crystal & symmetry & case & experimental value & method & remark & result \\
\hline
IrCoV$_2$Si$_2$ & P$\bar{4}$m2, No. 115 & uniaxial strain ∥ [110]: -2% & - & DFT-HSE06 & - & calculated smallest direct gap 1.376 eV; energy relative to the unstrained cell 4.138 meV/atom; uniaxial stress, positive in tension -4.702 GPa \\
Be2CdSe3 & Cc & - & - & DFT-r2SCAN & - & calculated smallest direct gap 2.879 eV \\
CuCN & P6mm & - & - & BLYP & doubtful: it relaxed to a cell whose proportions differ from the given one's by over 8% & calculated smallest direct gap 2.364 eV \\
C2HgN2 & I-42d & - & - & DSH & - & calculated smallest direct gap 8.717 eV \\
strontium metatantalate (SrTa$_2$O$_6$) & P$\bar{3}$1m, No. 162 & (10$\bar{1}$0) plane strained biaxially by +2.4%, remaining dimensions unchanged & unstrained SrTa2O6 (orthorhombic, Pnma): band gap = 4.4 eV & DFT (LDA) & - & calculated smallest direct gap 4.303 eV \\
ZnAg$_2$SiSSe$_3$ & Cm, No. 8 & biaxially strained by -1.2% in the (001) plane & - & GW (G0W0@r²SCAN) & - & calculated smallest direct gap 2.005 eV \\
AgHg2AlS4 & I-42m & - & - & DFT-PBEsol & - & calculated smallest direct gap 0.494 eV \\
Ti$_2$SnSrO$_6$ & R3, No. 146 & using the SrSnHf$_2$O$_6$ cell parameters & - & DFT-PBEsol & - & calculated smallest direct gap 1.773 eV \\